{"formula": "H* on clean TaC(100)", "case": "coverage of 0.78 nm⁻²", "xc": "rev-vdW-DF2", "shortest adsorbate–surface H–Ta distance [Å]": 1.82}
{"formula": "atomic H adsorbed on bare cubic TaN(100), distorted", "case": "coverage of 0.65 nm⁻²", "xc": "rev-vdW-DF2", "remark": "distant slab atoms move, so it may depend on the cell's size; the thin slab distorts; the surface is metastable, as it has a lower form", "shortest adsorbate–surface H–Ta distance [Å]": 1.80}